formula & symmetry & case & method & remark & VBM depth below vacuum [eV] & experiment \\
\hline
Sb2Te5 & C2/m & sheet, 1 layer & MS-PBEl & - & 5.19 & - \\
trirutile-type Li2GeF6 (001) surface & - & 8.8 Å thick film & r²SCAN+rVV10 & - & 8.80 & - \\
BiBa2SbO6 (010) surface & No. 12 & 12.0 Å thick film & HSE06 & - & 5.61 & - \\
ZnSrOTe (11-20) surface & No. 186 & 4.2 Å thick film & N12 & - & 4.68 & - \\
IrRb4O4 (100) surface & No. 87 & 4.1 Å thick film & HISS & not the ground state & 2.83 & - \\
m-GaTe & - & isolated sheet, thickness of 2 layers & rev-vdW-DF2 & - & 5.14 & GaTe (C2/m): ionisation energy 4.95 eV \\
BiSeBr & No. 156 & isolated sheet, layer count 1 & LDA & doubtful & 6.28 & - \\
Ba3AlN3 & P63/m & (0001) surface, 11.1 Å film & r²SCAN+D3(BJ)-ATM+SOC & - & 2.82 & - \\